Computed values

According to LDA, I-Cu2WS4 in I-42m (remark: doubtful: it includes the strain energy of another functional's geometry) has a formation energy from the elements of -0.53 eV atom⁻¹. At the PET-OMat-S+D3(BJ) (machine-learned potential) level, a 2D slab of bulk Janus 3R-MoSSe (1L nanosheet) shows a formation energy from the elements of -0.74 eV atom⁻¹.